DFT results

compound, symmetry, case, theory, remark, result
HfZrO4, Pc, "interstitial N, polar orthorhombic phase, Hf and Zr in alternate (001) planes, charge +2, spin 1/2, about C1 symmetry, nucleus: O with 2 Zr at 2.06 to 2.18 Å and 1 Hf at 2.09 Å, 2.49 Å from the atom with the most spin", HSE06, -, spin-up minus spin-down p occupation in the atom's PAW sphere 0.015 electrons
β-Si3N4, -, "nitrogen-on-silicon antisite, charge -2, spin 1/2, about C1 symmetry, nucleus: N with 1 N at 1.42 Å and 2 Si at 1.75 to 1.78 Å, 1.42 Å from the atom with the most spin", HSE06, -, spin-up minus spin-down p occupation in the atom's PAW sphere 0.077 electrons
orthorhombic Si2N2O, "Cmc21, #36", "nitrogen-hydrogen pair (N_{O}–H_{i}), charge -1, spin 1/2, about Cs symmetry, nucleus: N with 1 H at 1.03 Å and 2 Si at 1.70 Å, part of the defect, 1.7 Å from the atom with the most spin", HSE06, this charge is never the stable one, spin-up minus spin-down p occupation in the atom's PAW sphere -0.003 electrons
wurtzite GaN, P63mc, "B on Ga's site next to a vacancy of Ga, charge 0, spin 3/2, about C1 symmetry, nucleus: N with 3 Ga at 1.92 to 1.93 Å, 3.61 Å from the atom with the most spin", HSE06, -, spin-up minus spin-down p occupation in the atom's PAW sphere 0.519 electrons
m-ZrO2, -, "substitutional chlorine impurity at the oxygen site, charge +2, spin 1/2, on the O site with 3 Zr at a mean 2.09 Å, about C1 symmetry, nucleus: O with 3 Zr at 2.06 to 2.15 Å, 2.66 Å from the atom with the most spin", HSE06, this charge is never the stable one, spin-up minus spin-down p occupation in the atom's PAW sphere 0.027 electrons
rutile TiO2, "P42/mnm, #136", "titanium vacancy defect, charge -3, spin 1/2, about C1 symmetry, nucleus: Ti with 6 O at 1.87 to 2.03 Å, 1.99 Å from the atom with the most spin", HSE06, this charge is never the stable one, spin-up minus spin-down p occupation in the atom's PAW sphere -0.003 electrons; d-projected spin magnetization within the atom's PAW sphere -0.031 electrons
α-quartz SiO2, P3221, "Hf on Si's site next to interstitial H, charge 0, spin 1/2, about C1 symmetry, nucleus: O with 2 Si at 1.61 to 1.62 Å, 2.33 Å from the atom with the most spin, mean of 2 alike", HSE06, this charge is never the stable one, spin-up minus spin-down p occupation in the atom's PAW sphere 0.021 electrons
monoclinic InGaZnO4, "P2/m, #10", "lithium-nitrogen pair (Li_{Zn}–N_{O}), Ga and Zn ordered in rows, charge +3, spin 1/2, on the O site with 2 Ga and 2 Zn at a mean 1.99 Å, about C1 symmetry, nucleus: O with 1 N at 1.38 Å and 2 Ga at 2.00 to 2.11 Å, 1.38 Å from the atom with the most spin", HSE06, -, spin-up minus spin-down p occupation in the atom's PAW sphere 0.075 electrons
α-Al2O3, "R-3c, #167", "vacancy-vacancy pair (v_{O}–v_{O}), charge -1, spin 1/2, about Ci symmetry, nucleus: O with 4 Al at 1.84 to 1.99 Å, 3.97 Å from the atom with the most spin, mean of 2 alike", HSE06, -, spin-up minus spin-down p occupation in the atom's PAW sphere 0.013 electrons
monoclinic HfO2, -, "substitutional arsenic impurity at the hafnium site, charge 0, spin 1/2, about C1 symmetry, nucleus: O with 1 As at 1.80 Å and 2 Hf at 2.16 to 2.21 Å, 1.8 Å from the atom with the most spin", HSE06, this charge is never the stable one, spin-up minus spin-down p occupation in the atom's PAW sphere 0.082 electrons
wurtzite ZnO, "P63mc, #186", "substitutional nitrogen impurity at the oxygen site, charge +2, spin 1/2, about Cs symmetry, nucleus: O with 4 Zn at 1.96 to 1.99 Å, 3.28 Å from the atom with the most spin, mean of 2 alike", HSE06, this charge is never the stable one, spin-up minus spin-down p occupation in the atom's PAW sphere 0.015 electrons
wurtzite AlN, -, "nitrogen self-interstitial, charge 0, spin 1/2, about Cs symmetry, nucleus: N with 4 Al at 1.86 to 1.91 Å, 2.8 Å from the atom with the most spin, mean of 2 alike", HSE06, -, spin-up minus spin-down p occupation in the atom's PAW sphere 0.011 electrons
rutile SnO2, P42/mnm, "vacancy of O next to a vacancy of Sn, charge -1, spin 1/2, about C1 symmetry, nucleus: O with 3 Sn at 2.07 to 2.08 Å, 2.63 Å from the atom with the most spin", HSE06, -, spin-up minus spin-down p occupation in the atom's PAW sphere 0.053 electrons
β-Ga2O3, C2/m, "Mg on Ga's site, charge 0, spin 1/2, on the Ga site with 6 O at a mean 2.00 Å, about C1 symmetry, nucleus: O with 2 Ga at 1.92 to 2.09 Å and 1 Mg at 2.15 Å, with the most spin", HSE06, -, spin-up minus spin-down p occupation in the atom's PAW sphere 0.696 electrons
cubic In2O3, -, "silicon-oxygen pair (Si_{In}–O_{i}), charge 0, spin 1/2, on the In site with 6 O at a mean 2.19 Å, about C1 symmetry, nucleus: O with 3 In at 2.07 to 2.25 Å and 1 O at 2.09 Å, part of the defect and with the most spin", HSE06, this charge is never the stable one, spin-up minus spin-down p occupation in the atom's PAW sphere 0.587 electrons
HfSiO4, I41/amd, "Si on Hf's site, charge +2, spin 1, about C1 symmetry, nucleus: O with 1 Si at 1.67 Å and 1 Hf at 2.15 Å, 2.85 Å from the atom with the most spin", HSE06, "a lower, rearranged state exists", spin-up minus spin-down p occupation in the atom's PAW sphere 0.615 electrons